Computed values

compound	symmetry	system	method	remark	result
monoclinic ZrO₂	-	aluminum-tantalum pair (Al_Zr–Ta_Zr)	r²SCAN	-	transition level above valence band (+1/0) 0.06 eV; transition level above valence band (0/-1) 4.07 eV
BaSrZn₂O₂Se₂	P3m1	lanthanum substituting for barium	DD-RSH-CAM	-	transition level above valence band (+1/0) 3.99 eV; transition level below conduction band (+1/0) 0.03 eV
LaLuO3	Pnma	interstitial Lu	HSE06	-	transition level above valence band (+3/+2) 4.52 eV; transition level below conduction band (+3/+2) 1.84 eV; transition level above valence band (+2/+1) 4.87 eV; transition level below conduction band (+2/+1) 1.49 eV; transition level above valence band (+1/0) 5.08 eV; transition level below conduction band (+1/0) 1.28 eV
m-HfO₂	-	sulfur-silicon pair (S_O–Si_Hf)	r²SCAN	the host may rearrange around S_O–Si_Hf(+8); S_O–Si_Hf(+8) may not be converged; S_O–Si_Hf(+4) has rearranged away from the named sites; a level of S_O–Si_Hf may be missing	transition level above valence band (+8/+4) -0.11 eV
MgCdSi₂P₄	I4̄	vacancy on the cadmium sublattice	r2SCAN with HSE06 band edges	-	transition level above valence band (-1/-2) 0.96 eV; transition level below conduction band (-1/-2) 1.15 eV
ZnAu₂F₈	P2₁/c	chlorine substituting for fluorine, site multiplicity 4, Wyckoff letter e, coordinates 0.44 0.7 0.28	HSE06	-	transition level above valence band (+1/0) 0.67 eV; transition level below conduction band (+1/0) 3.25 eV
MgHgCd₂Se₄	I4̄2m	antisite cadmium on the magnesium sublattice	HSE06	-	transition level above valence band (+2/0) 0.00 eV; transition level below conduction band (+2/0) 1.60 eV
CdIn4As4S	R3m	C on As's site, site 3a at 0 0 0.75	r2SCAN+rVV10 with HSE06 band edges	-	transition level above valence band (0/-1) 0.04 eV; transition level below conduction band (0/-1) 0.44 eV
CuPt-ordered Ga₂AsP	-	antisite phosphorus on the gallium sublattice, at (0, 0, 0), Wyckoff 3a	r2SCAN with HSE06 band edges	-	transition level above valence band (+2/+1) 0.85 eV; transition level below conduction band (+2/+1) 1.00 eV; transition level above valence band (+1/0) 1.02 eV; transition level below conduction band (+1/0) 0.84 eV; transition level above valence band (0/-1) 1.70 eV; transition level below conduction band (0/-1) 0.16 eV
2H-WSe2	P63/mmc	Mo on W's site next to a vacancy of W	HSE06	-	transition level above valence band (0/-1) 0.44 eV; transition level below conduction band (0/-1) 1.01 eV; transition level above valence band (-1/-2) 0.90 eV; transition level below conduction band (-1/-2) 0.54 eV; transition level above valence band (-2/-3) 1.35 eV; transition level below conduction band (-2/-3) 0.10 eV
wurtzite GaP	P63mc	interstitial H	HSE06	-	transition level above valence band (+1/-1) 1.15 eV; transition level below conduction band (+1/-1) 1.01 eV
SrGa₂Si₂O₈	P2₁/c	vacancy on the strontium sublattice	HSE06	further charges may be stable	transition level above valence band (0/-1) 0.84 eV; transition level below conduction band (0/-1) 5.13 eV; transition level above valence band (-1/-2) 1.47 eV; transition level below conduction band (-1/-2) 4.49 eV
Cu₂MoO₄	Fddd	zinc substituting for copper	HSE06	-	transition level above valence band (+1/-1) 1.79 eV; transition level below conduction band (+1/-1) 0.75 eV
beta-Ba₂TiO₄	-	interstitial barium	r2SCAN with HSE06 band edges	further charges may be stable	transition level above valence band (+2/+1) 4.20 eV; transition level below conduction band (+2/+1) 1.53 eV
CaAl2O(BO3)2	R-3c	Al on Ca's site	HSE06	-	transition level above valence band (+1/0) 5.02 eV; transition level below conduction band (+1/0) 1.57 eV; transition level above valence band (0/-1) 5.38 eV; transition level below conduction band (0/-1) 1.20 eV
BaSrO2	R-3m	Li on Sr's site	HSE06	-	transition level above valence band (+1/-1) 0.77 eV; transition level below conduction band (+1/-1) 3.23 eV
TiO2(B)	C2/m	N on O's site, site 4i at 0.26 0 0.15	r2SCAN with HSE06 band edges	-	transition level above valence band (+3/+2) 1.22 eV; transition level below conduction band (+3/+2) 3.16 eV
HfZrO₄	Pc	aluminum-yttrium pair (Al_Zr–Y_Hf), alloy with ordered site occupancy	r²SCAN	the host may rearrange around Al_Zr–Y_Hf(+1)	transition level above valence band (+1/0) -0.03 eV
CsMgH3	R-3m	Cu on Mg's site, site 6c at 0 0 0.38	r2SCAN with HSE06 band edges	further charges may be stable	transition level above valence band (0/-1) 2.35 eV; transition level below conduction band (0/-1) 1.33 eV
LiNbO3-type ZnTiO₃	R3c	interstitial oxygen	r2SCAN with HSE06 band edges	-	transition level above valence band (+2/+1) 0.63 eV; transition level below conduction band (+2/+1) 3.94 eV; transition level above valence band (+1/0) 1.21 eV; transition level below conduction band (+1/0) 3.35 eV; transition level above valence band (0/-2) 2.34 eV; transition level below conduction band (0/-2) 2.23 eV
xenotime ErPO₄	-	vacancy on the oxygen sublattice	r2SCAN with HSE06 band edges	further charges may be stable; 4f levels left out	transition level above valence band (+2/0) 2.79 eV; transition level below conduction band (+2/0) 5.30 eV; transition level above valence band (0/-2) 6.84 eV; transition level below conduction band (0/-2) 1.25 eV
NaAgZnF₄	Imma	aluminum substituting for zinc	DD-RSH-CAM	-	transition level above valence band (+1/-1) 6.72 eV; transition level below conduction band (+1/-1) 0.71 eV
NbS₃	P2₁/c	fluorine substituting for sulfur, site multiplicity 4, Wyckoff letter e, coordinates 0.13 0.07 0.92	r2SCAN+rVV10 with HSE06 band edges	further charges may be stable	transition level above valence band (0/-1) 0.79 eV; transition level below conduction band (0/-1) 0.31 eV
double perovskite Sr₂MgMoO₆	I4/m	vacancy on the molybdenum sublattice	HSE06	further charges may be stable	transition level above valence band (-2/-6) 2.70 eV; transition level below conduction band (-2/-6) 0.84 eV